[r²SCAN] scheelite lutetium orthoniobate (space group I4₁/a, no. 88): hole conductivity effective mass (directional harmonic mean) = 2.060 m_0
[GGA-PBEsol] Cs₃RbSr₂Ca₂As₄ (space group Fmm2, no. 42): hole conductivity effective mass (directional harmonic mean) = 0.835 m_0, G_Hill = 9.47 GPa, E_VRH = 24.62 GPa, highest zone-center phonon frequency of the computed cell = 201.3 cm-1, energy of mixing ΔE_mix (reference states: Rb₂SrCaAs₂ and Cs₂SrCaAs₂, both in space group P4̄m2) = 1.118 meV atom⁻¹, Poisson's ratio (Voigt–Reuss–Hill average) = 0.300
[r²SCAN] MgHgS₂ (space group Cm, no. 8): hole conductivity effective mass (directional harmonic mean) = 0.482 m_0
[r²SCAN] Mg₂PbZnSe₄ (space group I4̄2m, no. 121): hole conductivity effective mass (directional harmonic mean) = 0.756 m_0
[r²SCAN] Li4SrAs2 (space group R-3m): hole conductivity effective mass (directional harmonic mean) = 0.389 m_0
[GGA-PBEsol] Mg₃GeTe₄ (space group I4̄2m, no. 121): hole conductivity effective mass (directional harmonic mean) = 0.626 m_0, G_Hill = 2.80 GPa, E_VRH = 8.17 GPa, C11 = 41.35 GPa, C12 = 31.62 GPa
[GGA-PBEsol] SrCa₅Se₆ (space group C2/m, no. 12): hole conductivity effective mass (directional harmonic mean) = 0.380 m_0, G_Hill = 33.50 GPa, E_VRH = 82.36 GPa, Poisson's ratio (Voigt–Reuss–Hill average) = 0.230, polycrystalline longitudinal elastic wave velocity vl = 4.852 km/s, polycrystalline transverse sound velocity = 2.875 km/s
[r²SCAN] Ga₂Al₂BN₅ (space group R3m, no. 160): hole conductivity effective mass (directional harmonic mean) = 0.651 m_0
[r²SCAN+D3(BJ)-ATM] Cs2AgAuCd2Se4 (space group C2/m): hole conductivity effective mass (directional harmonic mean) = 0.802 m_0
[TASK] Sc₂InAl₂N₅ (space group R3̄m, no. 166): hole conductivity effective mass (directional harmonic mean) = 0.635 m_0
[MGGAC] Cs₂ThSnS₄ (space group P2/m, no. 10) (remark: doubtful): hole conductivity effective mass (directional harmonic mean) = 0.516 m_0
[r²SCAN] Ta₂Nb₂Co₄SiGe₃ (space group I4̄2m, no. 121): hole conductivity effective mass (directional harmonic mean) = 1.130 m_0, highest zone-center phonon frequency of the computed cell = 356.0 cm-1, energy of mixing ΔE_mix (reference states: TaNbCo₂Si₂ and TaNbCo₂Ge₂, both in space group P4̄m2) = -1.890 meV atom⁻¹